Calculated properties

According to vdW-DF2, Sc_Ca in CaMgF4 in No. 123 (1 in 4) (remark: doubtful: it includes the strain energy of another functional's geometry) has an energy of substitution of 2.0 eV.

According to DFT-PBE, ordered K1.5Rb0.5FCl in No. 6 has an avg. NN distance (Rb) of 3.005 Å and an avg. NN distance (K) of 2.597 Å.

At the WC level, Li_i^× in NbP in No. 109 (36-atom cell, P-rich) (remark: doubtful: it includes the strain energy of another functional's geometry) shows a ΔE_f of 1.2 eV.

At the rev-vdW-DF2 level, a sheet of CdCl2 in R-3m (2 layers) shows an electron affinity of 4.6 eV.

According to r2SCAN+rVV10, the (11-20) surface of InGaNAs in P3m1 (7.5 Å film) has an electron affinity of 4.5 eV.

According to DFT-PBE, a sheet of Hf3SeS5 has an electron affinity of 5.0 eV.

Measurements on bulk LiNbO3 (R3c) find a smallest direct gap of 3.8 eV (single crystal, optical absorption). According to WC, the (001) surface of LiNbO3 in C2/c (9.8 Å film) has a calculated direct band gap of 2.869 eV.

At the DFT-PBEsol level, V2CAs MAX phase shows a density of states within about 0.2 eV of the Fermi energy of 0.604 states/eV per atom.